First-principles data

Formula & Symmetry & Case & Method & Remark & Result \\
\hline
amorphous indium-gallium oxide (3:1 In:Ga) & - & O atom (bonded to 4 In; 2.94 Å from the defect) at interstitial H (charge -1; as a hydroxyl; nearest metals In at 2.7 Å, In at 2.7 Å, In at 2.7 Å, In at 2.8 Å and In at 2.9 Å) & LAK on r2SCAN geometries & such values missed their lab check; a learned potential made the glass; it may ionize in a larger cell; metals trap two of the electrons, and in HSE06 such forms are almost never as stable as charge +1 & quadrupole coupling C_Q of ¹⁷O 2.82 MHz \\
Au3Cd & Pm-3m & - & PBEsol + Boltzmann transport with electron-phonon scattering & the same calculation in r2SCAN missed its lab check & phonon-limited resistivity at 295 K 5.62 μΩ cm; electron mean free path at 295 K, as ρλ over the phonon-limited resistivity 15.8 nm \\
reaction MoCp(CO)2(NO)(g) + 5 H2O2(g) → Mo(s) + 6 CO2(g) + CO(g) + 15/2 H2(g) + 1/2 N2(g) & - & - & CCSD(T) with measured sublimation enthalpies & - & reaction enthalpy at 298 K -16.23 eV \\
diffusion of the Si vacancy along the (110) twin boundary in MnP-type NiSi & - & - & RPBE & not checked against measurements & migration barrier (along [001]) 0.61 eV; migration barrier (along [1-10]) 0.61 eV; migration barrier in the easiest direction minus the bulk's -0.27 eV; migration barrier in the easiest direction minus the bulk's, plus the segregation energy -0.84 eV \\
CoSi$_{2}$ & Fm$\bar{3}$m, cubic & CaF2-type, (110) biaxial tension, equal in-plane strains, zero out-of-plane normal stress & RPBE & - & mean in-plane true stress (at 0.8% biaxial strain) 2.13 GPa; mean in-plane true stress (at 2% biaxial strain) 4.78 GPa; mean in-plane true stress (at 4% biaxial strain) 7.68 GPa \\
O vacancy occupied by a single H atom in amorphous In-Ga-Zn-O (In:Ga:Zn = 3:1:2) & - & q = -1, H–Ga = 1.64 Å, H–In = 2.16 Å, nearest O at 2.42 Å from H & DFT (r2SCAN) & a learned potential made the glass; this method's wavenumbers just missed their lab check & highest harmonic wavenumber of H 1578 cm-1; Bader charge of H -0.48 e \\
amorphous HfO$_{2}$ with 6.7 OH/nm² & - & reaction O-H* + HfCp2Me2 → O-Hf(C5H5)2Me* + CH4 (HfCp2Me2 = bis(cyclopentadienyl)dimethylhafnium) at a full inhibitor layer of butanethiol (bound by BuSH + OH* → C4H9S* + H2O; 3.3 per nm²), 1.19 nm² supercell & HSE06-D3(BJ)//r2SCAN+rVV10 & not checked against measurements; a surface atom is drawn up, over an unknown barrier; one patch of a glass that a learned potential made & reaction energy (from the separated reactants to the adsorbed products) -0.46 eV \\
an adlayer of CO on Si-terminated PtSi(011) (axes b < a < c) & - & 1.58 nm² cell & optB88-vdW//rev-vdW-DF2 & not checked against measurements & mean adsorption energy per adsorbate (negative if bound) (0.6 per nm²) -0.61 eV; mean adsorption energy per adsorbate (negative if bound) (2.5 per nm²) -0.61 eV; mean adsorption energy per adsorbate (negative if bound) (5.1 per nm²) -0.60 eV \\